HISS gives Ni1 O6 Y2 Zn1 (R-3, No. 148) a theoretical band-gap energy of 3.24 eV. DFT-HSE06 predicts that the Ba1 Cu2 P4(010) surface (Fddd, No. 70) (5.0 Å film) has a theoretical band-gap energy of 0.49 eV. vdW-DF2 predicts that Hf1 Se8 Ta1 Ti1 Zr1 (P2/m, No. 10) has a theoretical band-gap energy of 0.00 eV. DFT-HSE06 gives a (10-10) slab of Sb2 Te1 Y3 (about 11 Å thick ({211} on the underlying cubic axes), with Sc for the outermost Y) a theoretical band-gap energy of 0.00 eV. DFT-HSE06 gives the Ca3 Sn1(0001) surface (P6_3/mmc, No. 194) (11.1 Å film) a theoretical band-gap energy of 0.00 eV. DFT-HSE06 predicts that the O12 V6 W1(10-11) surface (R-3, No. 148) (11.2 Å film) (remark: doubtful) has a theoretical band-gap energy of 0.81 eV. DFT-HSE06 predicts that the (10-10) surface of Au5Al (P-62m) (17.2 Å film) has a theoretical band-gap energy of 0.00 eV. DFT-HSE06 predicts that the S1 Sn1 Te1(110) surface (Imma, No. 74) (11.1 Å film) has a theoretical band-gap energy of 0.65 eV. DFT-HSE06 predicts that the Co4 Ge6 Hf1(100) surface (I-42m, No. 121) (9.2 Å film) has a theoretical band-gap energy of 0.00 eV. rSCAN predicts that VMoSi4 (Cmme) has a theoretical band-gap energy of 0.00 eV. DFT-HSE06 gives the Al4 Ir1 Ni2 Ru1(11-20) surface (R-3m, No. 166) (6.2 Å film) a theoretical band-gap energy of 0.00 eV. r2SCAN0 gives Ca2LaInSeS3 (Pm) a theoretical band-gap energy of 1.20 eV.